Calculated properties

Compound, Space group, Case, Theory, Formation enthalpy [eV/atom]
Sc2Ti2O7, C2/m, -, HSE06, -3.46
PaPt2Sn2, P21/m, without spin polarization, r²SCAN, -0.63
Zr5AsP, Cc, -, r²SCAN, -0.89
MnBr3, P-31m, -, r²SCAN, -0.90
Mg2RuH4, Cmcm, -, r2SCANh, -0.45
U3Rh4Ge4, Immm, -, r²SCAN, -0.71
VMn2FeP4, Cc, -, r²SCAN, -0.56
Mg2VO3, P-3m1, -, HSE06, -2.70
GdRuC2, Cmcm, -, r²SCAN, -0.27
K2AgBSe4, P-1, -, r2SCAN+rVV10, -0.65
TlCl2, I4/mcm, -, r2SCAN+rVV10, -1.03
CuSi2N3, Cmc21, -, HSE06, -0.82